## reaction Ru(EtCp)(dmpd)* → Ru(CH3C(CH)CHC(CH2)CH3)(EtCp)* + H* on Ru(0001) precovered with 5.0 H per nm², 1.59 nm² cell, dmpd: 2,4-dimethylpentadienyl
harmonic transition-state theory on r2SCAN+rVV10//rev-vdW-DF2 results
remark: the same calculation in rev-vdW-DF2 missed its lab check on clean surfaces' barriers; the search may have missed a lower arrangement of the layer; any barrier to entering the layer is left out; may be too fast, as any rise to the separated fragments isn't counted
log10(reaction probability per collision from the gas) at 300 °C, site blocking by the layer ignored: 0.0

## reaction Mo((CH3)3CN)2(N(CH3)2)2* → Mo(CH3C(CH2)(CH3)N)((CH3)3CN)(N(CH3)2)2* + H* on Mo(110) precovered with 14.3 Zn per nm², 1.75 nm² cell
harmonic transition-state theory on RPBE//rev-vdW-DF2 results
remark: may be too fast, as any rise to the separated fragments isn't counted
log10 of the reactive sticking coefficient at 300 °C: -41.7